Simulation summary

Crystal, Case, Functional, Result
aqueous SiF3-CH=CH2, "starting structure, before any attack on the bond at the dash", ωB97M-V/SMD//B3LYP-D4, Si-C Wiberg bond order (bond to the leaving group) 0.82; intrinsic atomic orbital charge on the central Si 2.03 e; intrinsic atomic orbital charge on the leaving C -0.67 e; HOMO energy -10.800 eV; LUMO energy (may be a diffuse state) 0.924 eV
intermediate in the aqueous cleavage of the Si-C bond of Si(OH)3-CH3 (a cluster model of a low-k organosilicate) by HF, "6 further explicit waters, etchant at 1 mol/L, associative path; at this point: adduct", ωB97M-V/SMD//B3LYP-D4, Si-C Wiberg bond order (bond to the leaving group) 0.79; intrinsic atomic orbital charge on the central Si 1.83 e; intrinsic atomic orbital charge on the leaving C -0.93 e; Si-F Wiberg bond order (new bond) 0.51
"intermediate in the aqueous cleavage of the Si-C bond of SiF3-CH2OH (a cluster model of a low-k film, as made or after a plasma) by acid hydrolysis with H3O⁺", "3 further explicit waters, etchant at 1 mol/L, associative path; at this point: adduct", ωB97M-V/SMD//B3LYP-D4, Si-C Wiberg bond order (bond to the leaving group) 0.73; intrinsic atomic orbital charge on the central Si 1.92 e; intrinsic atomic orbital charge on the leaving C -0.50 e; Si-O Wiberg bond order (new bond) 0.64
TS1 in water for HF breaking the Si-C linkage of Si(OH)₃-CH₃ (cluster model for a low-k organosilicate dielectric), "1 further explicit water, etchant at 1 mol/L, associative path; at this point: Si-F forms", ωB97M-V/SMD//B3LYP-D4, Si-C Wiberg bond order (bond to the leaving group) 0.74; intrinsic atomic orbital charge on the central Si 1.85 e; intrinsic atomic orbital charge on the leaving C -0.97 e; Si-F Wiberg bond order (forming bond) 0.17
"intermediate in the aqueous cleavage of the Si-C bond of Si(OH)3-CF3 (a cluster model of a low-k film, as made or after a plasma) by water", "3 further explicit waters, in pure water, associative path; at this point: adduct", ωB97M-V/SMD//B3LYP-D4, Si-C Wiberg bond order (bond to the leaving group) 0.62; intrinsic atomic orbital charge on the central Si 1.74 e; intrinsic atomic orbital charge on the leaving C 0.56 e